Compound & Case & Theory & Remark & Initial-state O 1s binding-energy shift (relative to its element's mean in the defect-free film) [eV] & Initial-state O 1s binding-energy shift (relative to the same atom without the defect) [eV] \\
\hline
InGaZnO$_{4}$ in the amorphous phase & O atom (of a hydroxyl; neighbours In at 2.24 Å (which has 5 O), In at 2.28 Å (6 O), In at 2.40 Å (5 O); H at 0.973 Å; 0.97 Å from the defect) at interstitial H (charge -1; as a hydroxyl; nearest metals Zn at 2.4 Å, Zn at 2.6 Å, In at 2.8 Å, In at 2.8 Å and In at 2.9 Å) & r2SCAN & not checked against measurements; a learned potential made the glass; it may ionize in a larger cell; metals trap two of the electrons, and in HSE06 such forms are almost never as stable as charge +1; without the cell's charged background, about 0.2 eV higher per unit of positive charge; with the core hole its sign may differ & 0.59 & 1.09 \\